DFT results

formation of the AsH₃⁺/SiCl₂⁻ ion pair in electron collisions with free SiCl₂(AsH₃) molecules by PBE0-D3(BJ)//ωB97X-D3(BJ) (remark: not checked against measurements) → thermochemical threshold Eth(0 K) 8.73 eV
the gas-phase ion-pair formation e⁻ + MgF(NH2) → MgF⁺ + NH2⁻ + e⁻ by B2GP-PLYP-D3(BJ)//ωB97X-D3(BJ) (remark: not checked against measurements) → thermochemical threshold Eth(0 K) 10.73 eV
gas-phase dissociative electron attachment e⁻ + Si(OH)(OtBu)3 → Si(OtBu)3⁻ + OH by r2SCAN-D4//ωB97X-D3(BJ) (remark: not checked against measurements) → thermochemical threshold Eth(0 K) 4.56 eV
gas-phase dissociative electron attachment e⁻ + Hf(MeCp)2 → Hf(MeCp) + MeCp⁻ by r2SCAN-D4//ωB97X-D3(BJ) (remark: not checked against measurements; a ground state's spin is unsure) → thermochemical threshold Eth(0 K) 3.03 eV
EI fragmentation SiF₃(NH₃) + e⁻ → [NH₃]⁺ + SiF₃ + 2e⁻ (gas phase) by PBE0-D3(BJ)//ωB97X-D3(BJ) (remark: not checked against measurements) → thermochemical threshold Eth(0 K) 10.51 eV
formation of the AlCl⁺/H⁻ ion pair in electron collisions with free AlHCl molecules by CCSD(T)//ωB97X-D3(BJ) (remark: not checked against measurements) → thermochemical threshold Eth(0 K) 10.01 eV
the gas-phase dissociative electron attachment e⁻ + SiHMe2 → SiMe2 + H⁻ by ωB97M-V//ωB97X-D3(BJ) (remark: not checked against measurements) → thermochemical threshold Eth(0 K) 1.91 eV
the gas-phase dissociative electron attachment e⁻ + SiH(NMe2) → SiH + NMe2⁻ by CCSD(T)//ωB97X-D3(BJ) (remark: not checked against measurements) → thermochemical threshold Eth(0 K) 3.60 eV
electron-impact cracking of AuCl(C₂H₄) gas to AuCl⁺ + C₂H₄ + 2e⁻ by PBE0-D3(BJ)//ωB97X-D3(BJ) (remark: not checked against measurements) → thermochemical threshold Eth(0 K) 12.44 eV
gas-phase negative ion formation via e⁻ + SF₂Br → SF₂⁻ + Br by ωB97M-V//ωB97X-D3(BJ) (remark: not checked against measurements) → thermochemical threshold Eth(0 K) -0.99 eV
reaction RuO₂(OH)₂(g) + e⁻ → RuO(OH)₂⁺(g) + O(g) + 2e⁻ by PBE0-D3(BJ)//ωB97X-D3(BJ) (remark: not checked against measurements) → thermochemical threshold Eth(0 K) 13.19 eV
the gas-phase dissociative ionization e⁻ + TaO2H → TaO2⁺ + H + 2 e⁻ by B2GP-PLYP-D3(BJ)//ωB97X-D3(BJ) (remark: not checked against measurements) → thermochemical threshold Eth(0 K) 11.49 eV